LDA run on Mg-substituted polar orthorhombic HfO2 with Mg on 3.12% of cation sites and 1.56% of the O sites vacant to compensate it, Hf31MgO63 SQS (one configuration), (111) film strained biaxially by -2%, collective polarization reversal, o-t-o path (remark: not checked against measurements) finished: transition-state energy for polarization switching, relative to the initial polar state = 54.9 meV per formula unit, relative energy of the reversed state (initial state = 0, dopants not redistributed) = 11.9 meV per formula unit, ferroelectric polarization P_s along c, half of the total reversal 2P_s = 55.7 μC/cm²
LDA run on polar orthorhombic Hf0.5Zr0.5O2 (space group 29) with a cation-site Ti fraction of 6.25%, uniform switching with polar-spacer interchange, (001) film, ε_biax = -3%, one quasirandom Hf15Zr15Ti2O64 cell (remark: not checked against measurements) finished: transition-state energy for polarization switching, relative to the initial polar state = 61.5 meV per formula unit, relative energy of the reversed state (initial state = 0, dopants not redistributed) = 0.1 meV per formula unit, ferroelectric polarization P_s along c, half of the total reversal 2P_s = 66.5 μC/cm²
LDA run on La-substituted wurtzite AlN (16.7% cation-site substitution), cell relaxed to zero stress, single Al40La8N48 SQS, lowest-energy polarization inversion path found with no imposed uniformity, 48 f.u. (remark: not checked against measurements) finished: transition-state energy for polarization switching, relative to the initial polar state = 46.3 meV per formula unit
LDA run on polar orthorhombic (Pca21) HfO2 with La on 6.25% of the cation sites and Nb on 6.25% of the cation sites, stress-free, one quasi-random Hf28La2Nb2O64 cell, uniform polarization reversal with oxygen crossing the cation planes, through Pbcm (remark: not checked against measurements) finished: transition-state energy for polarization switching, relative to the initial polar state = 145.2 meV per formula unit, relative energy of the reversed state (initial state = 0, dopants not redistributed) = 1.8 meV per formula unit, ferroelectric polarization P_s along c, half of the total reversal 2P_s = 67.7 μC/cm²
PBEsol run on polar orthorhombic HfO2 (space group 29) with a cation-site Ce fraction of 6.25%, Hf30Ce2O64 SQS (one configuration), (111) film strained biaxially by +3%, collective polarization reversal, o-t-o path (remark: not checked against measurements; the tetragonal structure is distorted) finished: transition-state energy for polarization switching, relative to the initial polar state = 27.3 meV per formula unit, relative energy of the reversed state (initial state = 0, dopants not redistributed) = -5.7 meV per formula unit, ferroelectric polarization P_s along c, half of the total reversal 2P_s = 42.2 μC/cm²
PBEsol run on polar orthorhombic HfO2 (space group 29) with a cation-site Ti fraction of 3.12%, σ = 0, one Hf31TiO64 SQS supercell, coherent polarization reversal with polar/spacer layer exchange (remark: not checked against measurements) finished: transition-state energy for polarization switching, relative to the initial polar state = 80.4 meV per formula unit, relative energy of the reversed state (initial state = 0, dopants not redistributed) = 0.0 meV per formula unit, ferroelectric polarization P_s along c, half of the total reversal 2P_s = 54.5 μC/cm²
LDA run on Y-substituted polar orthorhombic Hf0.5Zr0.5O2 with Y on 6.25% of cation sites and 1.56% of the O sites vacant to compensate it, +1% biaxially strained (001) film, disorder represented by a single Hf15Zr15Y2O63 SQS, concerted polarization flip via Pbcm as the oxygens pass between cations from one side of their plane to the other (remark: not checked against measurements) finished: transition-state energy for polarization switching, relative to the initial polar state = 146.7 meV per formula unit, relative energy of the reversed state (initial state = 0, dopants not redistributed) = 3.3 meV per formula unit, ferroelectric polarization P_s along c, half of the total reversal 2P_s = 66.7 μC/cm²
r²SCAN+rVV10 run on Sb-substituted polar orthorhombic ZrO2 with Sb on 18.8% of cation sites and 4.69% of the O sites vacant to compensate it, fully relaxed, one Zr26Sb6O61 SQS, uniform shift-across (SA) switching path through Pbcm, O passing through the cation planes (remark: not checked against measurements) finished: transition-state energy for polarization switching, relative to the initial polar state = 148.7 meV per formula unit, relative energy of the reversed state (initial state = 0, dopants not redistributed) = 52.9 meV per formula unit, ferroelectric polarization P_s along c, half of the total reversal 2P_s = 73.1 μC/cm²
r²SCAN+rVV10 run on polar orthorhombic (Pca21) HfO2 with Ca on 3.12% of the cation sites and compensating vacancies on 1.56% of the O sites, (001) film at +1% biaxial strain, one quasi-random Hf31CaO63 cell, uniform polarization reversal with oxygen crossing the cation planes, through Pbcm (remark: not checked against measurements) finished: transition-state energy for polarization switching, relative to the initial polar state = 167.5 meV per formula unit, relative energy of the reversed state (initial state = 0, dopants not redistributed) = -0.1 meV per formula unit, ferroelectric polarization P_s along c, half of the total reversal 2P_s = 67.5 μC/cm²
r²SCAN+rVV10 run on Sr-substituted polar orthorhombic HfO2 with Sr on 3.12% of cation sites and 1.56% of the O sites vacant to compensate it, (001) epitaxial film, -2% biaxial strain, alloy modeled by one Hf31SrO63 SQS, polarization reversal of 32 formula units along the lowest path found without constraints (remark: not checked against measurements; the path passes a structure below both polar states) finished: transition-state energy for polarization switching, relative to the initial polar state = 30.0 meV per formula unit
r²SCAN+rVV10 run on wurtzite-structure AlN containing 4.17 at.% lithium and 8.33 at.% titanium relative to total cations, zero stress, single Al42Ti4Li2N48 SQS, homogeneous polarization switching via the nonpolar h-BN-like phase (remark: not checked against measurements) finished: transition-state energy for polarization switching, relative to the initial polar state = 150.6 meV per formula unit, relative energy of the reversed state (initial state = 0, dopants not redistributed) = -5.0 meV per formula unit, ferroelectric polarization P_s along c, half of the total reversal 2P_s = 131.1 μC/cm²
LDA run on wurtzite-structure AlN containing 4.17 at.% magnesium and 4.17 at.% zirconium relative to total cations, cell relaxed to zero stress, single Al44Mg2Zr2N48 SQS, lowest-energy polarization inversion path found with no imposed uniformity, 48 f.u. (remark: not checked against measurements) finished: transition-state energy for polarization switching, relative to the initial polar state = 87.5 meV per formula unit
LDA run on oxygen-deficient ferroelectric o-phase HfO2 (Pca2_1), uncompensated, O-site vacancy fraction 6.25%, tetragonal-phase-mediated homogeneous ferroelectric switching, Hf32O60 supercell, zero external stress (remark: not checked against measurements) finished: transition-state energy for polarization switching, relative to the initial polar state = 68.5 meV per formula unit, relative energy of the reversed state (initial state = 0, dopants not redistributed) = 0.2 meV per formula unit, ferroelectric polarization P_s along c, half of the total reversal 2P_s = 60.0 μC/cm²
LDA run on Ga-substituted polar orthorhombic Hf0.5Zr0.5O2 with Ga on 6.25% of cation sites and 1.56% of the O sites vacant to compensate it, (001) epitaxial film, +1% biaxial strain, alloy modeled by one Hf15Zr15Ga2O63 SQS, polarization reversal of 32 formula units along the lowest path found without constraints (remark: not checked against measurements; the path passes a structure below both polar states) finished: transition-state energy for polarization switching, relative to the initial polar state = 24.4 meV per formula unit
LDA run on polar orthorhombic (Pca21) ZrO2 with Y on 6.25% of the cation sites and compensating vacancies on 1.56% of the O sites, (111) film at +1% biaxial strain, one quasi-random Zr30Y2O63 cell, uniform polarization reversal with the polar and spacer layers swapping roles (remark: not checked against measurements) finished: transition-state energy for polarization switching, relative to the initial polar state = 24.7 meV per formula unit, relative energy of the reversed state (initial state = 0, dopants not redistributed) = 15.1 meV per formula unit, ferroelectric polarization P_s along c, half of the total reversal 2P_s = 47.4 μC/cm²
r²SCAN+rVV10 run on Lu-substituted wurtzite Ga0.75Sc0.25N (8.33% cation-site substitution), zero stress, single Ga32Sc12Lu4N48 SQS, homogeneous polarization switching via the nonpolar h-BN-like phase (remark: not checked against measurements) finished: transition-state energy for polarization switching, relative to the initial polar state = 213.7 meV per formula unit, relative energy of the reversed state (initial state = 0, dopants not redistributed) = 7.9 meV per formula unit, ferroelectric polarization P_s along c, half of the total reversal 2P_s = 114.5 μC/cm²